First-principles data

Calculations on Ba$_3$Sr$_3$Mg$_3$ZnHg$_2$N$_3$ in Pmmm with PBEsol yield a bulk modulus of 43 GPa.
With SevenNet-l3i5 (machine-learned potential), we obtain for Sc$_2$CuAl in P4/mmm a bulk modulus of 87 GPa.
Calculations on Sb$_2$Se$_2$S in C2/m with r2SCAN+D3(BJ) yield a bulk modulus of 37 GPa.
Calculations on Hf5Fe4Zn in P4/mmm with PET-OMat-S (machine-learned potential) yield a bulk modulus of 144 GPa.
Calculations on Mg2La2Sb2N in I4/mmm with PBEsol yield a bulk modulus of 65 GPa.
With EAM (force field), we obtain for FeCo$_6$Ni$_2$ in C2/m a bulk modulus of 172 GPa.
With PET-OMat-S (machine-learned potential), we obtain for Sc$_2$TaV$_5$Ru$_8$ in I4/mmm a bulk modulus of 203 GPa.
With PET-MAD-S 1.6 (machine-learned potential), we obtain for BaPtZn in P6$_3$/mmc a bulk modulus of 56 GPa.
Calculations on Mn4GaAl in Cmmm with PBEsol yield a bulk modulus of 230 GPa.
Calculations on Mg2Pt4Pd2B in I4/mmm with PBEsol yield a bulk modulus of 192 GPa.
Calculations on BaPb2SrO4 in Cmmm with r²SCAN yield a bulk modulus of 92 GPa.
With PBEsol, we obtain for Ba$_2$FeBiO$_6$ in Fm$\bar{3}$m (remark: not the ground state) a bulk modulus of 136 GPa.
With MACE-MPA-0 (machine-learned potential), we obtain for CaPbSn$_2$O$_6$ in Amm2 a bulk modulus of 75 GPa.
With PBEsol, we obtain for TaMo$_2$N$_3$ in P$\bar{3}$1m a bulk modulus of 369 GPa.
Calculations on Ru$_5$PdGa$_6$ in Immm with PET-OMat-S (machine-learned potential) yield a bulk modulus of 184 GPa.
Calculations on AgHg$_2$InS$_4$ in Cm with PET-MAD-S 1.6+D3(BJ) (machine-learned potential) yield a bulk modulus of 52 GPa.
With r2SCAN+D3(BJ), we obtain for SbH$_4$I in P4/nmm a bulk modulus of 16 GPa.
With PBEsol, we obtain for CaLaIrCu in Amm2 a bulk modulus of 67 GPa.
With EAM (force field), we obtain for W$_6$Mo in Fmmm a bulk modulus of 305 GPa.
Calculations on RuCoCu$_2$ in P4/mmm with r²SCAN (remark: doubtful) yield a bulk modulus of 193 GPa.
Calculations on Bi$_4$Sb$_2$Se$_9$ in P$\bar{1}$ with PET-OMat-S+D3(BJ) (machine-learned potential) yield a bulk modulus of 36 GPa.
With PET-MAD-S 1.6 (machine-learned potential), we obtain for BaPd3Ga4 in P4/mmm a bulk modulus of 79 GPa.
Calculations on Fe$_3$Al in Immm with PBEsol yield a bulk modulus of 186 GPa. In the lab, Fe3Al (Fm-3m) shows a bulk modulus of 136 GPa (298 K, isothermal).
With MACE-MPA-0 (machine-learned potential), we obtain for Ba$_2$GeO$_4$ in P2$_1$/m a bulk modulus of 42 GPa.
With PBEsol, we obtain for Ga$_2$BN$_2$P in Imm2 a bulk modulus of 175 GPa.
With PBEsol, we obtain for Pt$_4$Pd$_5$Zn$_4$ in I4/m a bulk modulus of 201 GPa.
Calculations on Sc$_4$S in R$\bar{3}$m with PBEsol yield a bulk modulus of 65 GPa.
With PBEsol, we obtain for Mo$_5$Ag in P2/m a bulk modulus of 241 GPa.
Calculations on Fe$_5$Co$_3$Pt$_2$ in P4/mmm with r²SCAN yield a bulk modulus of 207 GPa.
Calculations on LaScNiS3 in P21/m with PET-OMat-S (machine-learned potential) yield a bulk modulus of 80 GPa.
Calculations on Rb$_4$Zn$_2$PbSn in Amm2 with PBEsol yield a bulk modulus of 14 GPa.
Calculations on InGa4As4Sb in Cm with PBEsol yield a bulk modulus of 62 GPa.